DFT results

Calculations on cubic WZnSrBaO₆ in F4̄3m, #216 with DFT-PBEsol (remark: doubtful: the cell and its end members may not have kept one structure) yield a ΔE_mix vs. Fm3̄m Sr₂ZnWO₆ and Fm3̄m Ba₂ZnWO₆ of 5.879 meV/atom.